DFT results

1. ordered Hg0.5Zn0.5O (space group I-42d, tetragonal), (110) surface plane, d_slab = 7.0 Å: PBEsol+D3(BJ) VBM depth below vacuum 5.83 eV
2. CaCs2Cl2I2 (space group I4/mmm, tetragonal), (100) surface plane, d_slab = 13.5 Å: LDA VBM depth below vacuum 5.50 eV
3. ordered RbCl0.8I0.2 (space group C2/m, monoclinic), (110) surface plane, d_slab = 13.4 Å: HSE06 VBM depth below vacuum 6.12 eV
4. ZnAg2SiO4 (space group I-4, tetragonal), (100) surface plane, d_slab = 9.9 Å: MS0 VBM depth below vacuum 6.20 eV
5. Al2Te3 (space group Cc, monoclinic), (010) surface plane, d_slab = 19.0 Å: HSE06 VBM depth below vacuum 5.55 eV
6. AuSrAs (space group I4_1md, tetragonal), (110) surface plane, d_slab = 4.6 Å: PBEsol VBM depth below vacuum 3.58 eV
7. ScBr3 (space group R-3), sheet, 4 layers: r2SCAN+SOC VBM depth below vacuum 7.39 eV
8. SnCdGe2O6 (space group C2/c, monoclinic), (001) surface plane, d_slab = 10.5 Å: LDA VBM depth below vacuum 5.91 eV
9. TlCO2H, (001)-oriented slab, approximately 9 Å thick, with S on the outermost O sites: r²SCAN VBM depth below vacuum 6.13 eV
10. Ga6P5Sb (space group Cm, monoclinic), (010) surface plane, d_slab = 17.6 Å: LDA VBM depth below vacuum 4.91 eV
11. ordered Ba0.5Sr0.5Te (space group P4/mmm, tetragonal), (110) surface plane, d_slab = 17.0 Å: rev-vdW-DF2 VBM depth below vacuum 4.53 eV
12. Al4GaPAs4 (space group Imm2, orthorhombic), (100) surface plane, d_slab = 6.0 Å: HLE17 VBM depth below vacuum 6.57 eV
13. ScYRb2S4 (space group P-3m1, trigonal), (11-20) surface plane, d_slab = 3.9 Å: HSE06 VBM depth below vacuum 5.77 eV
14. LaAt3, Br_At (2-fold site) in a sheet, substitution level 1/24: SOGGA VBM depth below vacuum 5.45 eV
15. Sr2SeBr2 (space group R-3m), sheet, 2 layers: rVV10 VBM depth below vacuum 6.74 eV
16. ordered CdS0.8Se0.2 (space group R-3m, rhombohedral), (11-20) surface plane, d_slab = 7.7 Å: vdW-DF VBM depth below vacuum 5.15 eV
17. Tl2S2Te (space group Cmc2_1, orthorhombic), (110) surface plane, d_slab = 11.9 Å: HSE06 VBM depth below vacuum 4.85 eV
18. Sc2S3 (space group Fddd), (010) surface, 5.1 Å film: r2SCAN+rVV10 VBM depth below vacuum 5.97 eV
19. LaBrI2, Se_Br in a sheet, substitution level 1/8: PBEsol VBM depth below vacuum 6.04 eV
20. NaAgCdSe2 (space group P3m1), (11-20) surface, 6.5 Å film: PBEsol VBM depth below vacuum 4.88 eV
21. CdZn2S3 (space group Imm2), (100) surface, 9.7 Å film: PBEsol VBM depth below vacuum 5.99 eV
22. TlRb2Br3 (space group Immm, orthorhombic), (001) surface plane, d_slab = 14.3 Å: r²SCAN VBM depth below vacuum 5.04 eV
23. ZrCu2S3 (space group C2/m, monoclinic), (110) surface plane, d_slab = 10.9 Å: PBEsol VBM depth below vacuum 5.45 eV
24. HgRb2GeSe4 (space group I-4, tetragonal), (100) surface plane, d_slab = 15.5 Å: r²SCAN VBM depth below vacuum 5.48 eV